When cubic Na2S(110) covered by cubic TiN(100), coincidence cell 2 is calculated with r²SCAN+rVV10, the shortest distance across is 2.65 Å and the interface dipole is 0.395 eV.